PBEsol ΔSCF on r²SCAN+rVV10 geometries gives a surface Ti atom (bonded to 5 N, and to O of the adsorbate; 0.1 Å below the adsorbate-free surface's top heavy atom) beside intact adsorbed AlMe2(OiPr) on bare TiN(100) (coverage 0.86 per nm²) (remark: its lab check passed, but had no case like this) a Ti 2p3/2 chemical shift referenced to the substrate's own Ti 2p3/2 line of 0.16 eV.

PBEsol ΔSCF on r²SCAN+rVV10 geometries predicts that a surface Ti atom (bonded to H and 8 Si, and to C of the adsorbate; 0.1 Å above the adsorbate-free surface's top heavy atom) beside intact adsorbed GaMe3 on bare TiSi2 (001) substrate (C54 phase) (adsorption density 0.64 nm⁻²) (remark: its lab check passed, but had no case like this; the thin slab distorts; the surface is metastable, as it has a lower form; at best metastable, as a reacted form is lower) has a Ti 2p3/2 chemical shift referenced to the substrate's own Ti 2p3/2 line of 0.62 eV.